* clean Ru(0001) surface, reaction Ru(EtCp)2 → C14H17Ru* + H* (by C-H scission; Ru(EtCp)2 = bis(ethylcyclopentadienyl)ruthenium) at a full inhibitor layer of hexanethiol (bound by HexSH → C6H13S* + ½ H2; 5.7 per nm²), less one molecule per cell,, 1.57 nm² supercell: r2SCAN+rVV10 Bader charge on the reacting C atom in the transition state -0.17 e, Bader charge on the reacting H atom in the transition state -0.07 e
* clean W(110) surface, reaction Mo(cht)(CO)3 → C10H7MoO3* + H* (by C-H scission; Mo(cht)(CO)3 = tricarbonyl(cycloheptatriene)molybdenum) at a full inhibitor layer of bis(dimethylamino)dimethylsilane (bound by SiMe2(NMe2)2 → SiC4H12N* + C2H6N*; 1.3 per nm²), 1.48 nm² supercell: r2SCAN+rVV10 (remark: the inhibitors move aside, over an unknown barrier) Bader charge on the reacting C atom in the transition state -0.33 e, Bader charge on the reacting H atom in the transition state -0.15 e
* bare TiN(100), reaction [C5H8O2]H* + RuO4 → [C5H8O2]ORuO2(OH)* at a full inhibitor layer of pivalic acid (bound by tBuCOOH → C5H9O2* + ½ H2; 3.9 per nm²), 1.78 nm² cell: r2SCAN+rVV10 (remark: an unconfirmed saddle; the reference layer relaxed to a lower form) Bader charge on the reacting C atom in the transition state -0.08 e, Bader charge on the reacting H atom in the transition state 0.48 e
* clean Mo(110) surface, reaction Ru(tmm)(CO)3 → C7H5O3Ru* + H* (by C-H scission; Ru(tmm)(CO)3 = tricarbonyl(trimethylenemethane)ruthenium) at a full inhibitor layer of aniline (bound by aniline → C6H6N* + ½ H2; 2.6 per nm²), 1.54 nm² supercell: r2SCAN+rVV10 (remark: the inhibitors move aside, over an unknown barrier) Bader charge on the reacting C atom in the transition state -0.35 e, Bader charge on the reacting H atom in the transition state -0.21 e
* alpha-cristobalite SiO2 (101) surface, single silanol coverage 4.9 /nm², reaction O-Hf(C5H5)(NMe2)2* + O3 → O-Hf(C5H5)(NMe2)(NMeCH2-OOOH)* (oxidant's insertion; following O-H* + HfCp(NMe2)3 → O-Hf(C5H5)(NMe2)2* + HNMe2; the grafted Hf is bonded to one O of the surface), 1.63 nm² surface cell: r2SCAN+rVV10 Bader charge on the reacting C atom in the transition state 0.38 e, Bader charge on the reacting H atom in the transition state 0.26 e
* bare Pt(111), reaction Hf(NMe2)4 → C8H23HfN4* + H* (by C-H scission; Hf(NMe2)4 = tetrakis(dimethylamido)hafnium) at a full inhibitor layer of acetylacetone (enol) (bound by Hacac → C5H7O2* + ½ H2; 2.4 per nm²), 1.67 nm² cell: r2SCAN+rVV10 Bader charge on the reacting C atom in the transition state 0.51 e, Bader charge on the reacting H atom in the transition state -0.02 e
* clean Cu(111) surface, reaction Hf(NMe2)4 → C8H23HfN4* + H* (by C-H scission; Hf(NMe2)4 = tetrakis(dimethylamido)hafnium) at a full inhibitor layer of pyridine (bound by pyridine → C5H4N* + ½ H2; 4.7 per nm²), 1.48 nm² supercell: r2SCAN+rVV10 (remark: the inhibitors move aside, over an unknown barrier) Bader charge on the reacting C atom in the transition state 0.57 e, Bader charge on the reacting H atom in the transition state -0.24 e
* H-capped 4H-SiC(000-1), reaction SiH2Cl2(g) + H* → SiH2Cl* + HCl(g) (exchange with a surface group; the two bonds swap partners) at a surface C atom, 0.98 nm² supercell: r2SCAN+rVV10 (remark: charges from the smooth valence density) net Bader charge of the reacting C at the TS -2.46 e, net Bader charge of the reacting H at the TS 0.25 e, net Bader charge of the reacting Si at the TS 2.69 e, net Bader charge of the reacting Cl at the TS -0.62 e